DFT results

Q: What does DFT (PBEsol) give for a Hf(Ti) center (next to 2 C and 4 N) in monoclinic Ti3Nb2CN4 (space group No. 12) (11.1% Hf doping)?
A: The electronic DOS in a window of about ±0.4 eV centered on the Fermi energy is 0.390 states/eV per atom.

Q: What does DFT (r2SCAN) give for monoclinic AuAgBiSe3 (space group No. 11)?
A: The cell length a is 8.208 Å, the cell length b is 4.130 Å and the unit cell dimension c is 9.189 Å.

Q: What does vdW-DF3-opt2 give for a Sc(In)^0 center (site 3 of 3) in trigonal Sc2In3Ga3N8 (space group No. 156) (48-atom host supercell, chemical potentials taken from the elemental phases) (remark: doubtful: it includes the strain energy of another functional's geometry)?
A: The E_form is -3.72 eV.

Task: estimate the HSE12s result for monoclinic Sc4Ni2GaGe4 (space group No. 12).
Answer: calculated band gap 0.00 eV

Task: estimate the DFT (r2SCAN) result for an In(Mg) center (10-fold site) in rhombohedral Mg4PtSn (space group No. 166) (2.08% In doping) (remark: doubtful: the k-mesh, or the interpolation on it, may be too coarse).
Answer: electronic DOS in a window of about ±0.4 eV centered on the Fermi energy 0.370 states/eV per atom

Task: estimate the DFT (PBEsol) result for orthorhombic HgZnCd2S4 (space group No. 38).
Answer: heat of formation -0.54 eV/atom

Q: What does hybrid DFT (HSE06) give for the (11-20) trigonal RaGaAs surface (space group No. 156) (13.1 Å thin film)?
A: The calculated band gap is 0.40 eV.

Task: estimate the hybrid DFT (HSE06) result for monoclinic IrBiSb (space group No. 14) (remark: doubtful: the gap is so narrow that the bands may be inverted).
Answer: direction-averaged hole mass m_h (harmonic mean) 0.206 m₀